Computed values

Task: estimate the r²SCAN+rVV10 result for Rb<sub>2</sub>MnSe<sub>2</sub> (Ibam, #72).
Answer: rms displacement of Se along the a axis at 298 K 0.157 Å, b-axis RMS displacement of Se at 298 K 0.146 Å and rms thermal displacement of Se atoms parallel to c at 298 K 0.128 Å

Task: estimate the r²SCAN+U result for CoVO<sub>4</sub> (C2/m, #12).
Answer: rms displacement of Co along the a axis at 298 K 0.051 Å, b-axis RMS displacement of Co at 298 K 0.048 Å, rms thermal displacement of Co atoms parallel to c at 298 K 0.053 Å, rms displacement of V along the a axis at 298 K 0.051 Å, b-axis RMS displacement of V at 298 K 0.059 Å and rms thermal displacement of V atoms parallel to c at 298 K 0.056 Å

Q: What does r²SCAN+rVV10 give for Ba2InSbO (P21/m)?
A: The rms displacement of Sb along the a axis at 298 K is 0.111 Å, the b-axis RMS displacement of Sb at 298 K is 0.099 Å, the rms thermal displacement of Sb atoms parallel to c at 298 K is 0.124 Å, the rms displacement of O along the a axis at 298 K is 0.113 Å, the b-axis RMS displacement of O at 298 K is 0.112 Å and the rms thermal displacement of O atoms parallel to c at 298 K is 0.124 Å.

Q: What does r2SCAN meta-GGA give for MgZnSnO4 (Imma)?
A: The rms displacement of Sn along the a axis at 298 K is 0.065 Å, the b-axis RMS displacement of Sn at 298 K is 0.052 Å, the rms thermal displacement of Sn atoms parallel to c at 298 K is 0.058 Å, the rms displacement of O along the a axis at 298 K is 0.072 Å, the b-axis RMS displacement of O at 298 K is 0.068 Å and the rms thermal displacement of O atoms parallel to c at 298 K is 0.070 Å.